According to DFT (r2SCAN), VMnCoGa [F-43m, #216] (spin polarisation off) has a density of 8.44 g/cm^3 and a cohesion energy of 4.05 eV per atom.
At the DFT (r2SCAN) level, Tm2Si2O7 [C2/m] shows a density of 6.08 g/cm^3 and a ΔE vs. competing phases of -26 meV atom⁻¹. As measured, it has a density of 5.91 g/cm³ (type C (monoclinic), powder, X-ray density).
According to DFT (r2SCAN), InTa3O9 [P2_1/m, #11] has a density of 8.49 g/cm^3, a ΔE vs. competing phases of 55 meV atom⁻¹ and a cohesion energy of 6.81 eV per atom.
According to DFT (r2SCAN), Mg7HgZn56O64 [Cm, #8] has a density of 5.52 g/cm^3, a ΔE vs. competing phases of 16 meV atom⁻¹ and a cohesion energy of 3.91 eV per atom.
According to DFT (r2SCAN), Mg7GaV8O16 [P-1, #2] has a density of 4.78 g/cm^3, a ΔE vs. competing phases of 136 meV atom⁻¹, a cohesion energy of 5.50 eV per atom and a N(E_F) of 0.28 per eV per atom.
At the DFT (r2SCAN) level, Sr12LaCu12Sc11Se36 [C2/m, #12] shows a density of 5.29 g/cm^3, a ΔE vs. competing phases of 5 meV atom⁻¹ and a cohesion energy of 4.58 eV per atom.
According to DFT (r2SCAN), MgPt5Si [P4/mmm] has a density of 15.86 g/cm^3, a ΔE vs. competing phases of 11 meV atom⁻¹, a cohesion energy of 5.66 eV per atom and a N(E_F) of 0.60 per eV per atom.
At the r²SCAN+U level, Ba15Cu8MnO24 [P1] shows a density of 6.16 g/cm^3 and a ΔE vs. competing phases of 64 meV atom⁻¹.